Crystal	Case	Functional	Remark	Oxygen–zinc bond length [Å]	O(surface)-N(adsorbate) bond distance [Å]
clean (10-10) surface of wurtzite ZnO	surface O atom (bonded to Zn, and to N of the adsorbate; 0.3 Å above the adsorbate-free surface's top heavy atom) beside reacted NF3 (split into FN (on O) and 2 × F (on Zn)), coverage 0.75 × 10¹⁴ cm⁻²	r²SCAN+rVV10	other products may be lower	2.28	1.18